Simulation summary

trigonal ZnPtUO6 in P312
functional: hybrid DFT (HSE06)
E_form: -1.86 eV atom⁻¹

hexagonal SrTl2 in P63/mmc
functional: DFT (r2SCAN)
hyperbolic bandwidth: 0.00 eV
CIELAB chroma: 7
color coordinate L*: 86
CIELAB red–green component: -2
b* (yellowness/blueness): 6
smallest principal value of ħω_p: 2.49 eV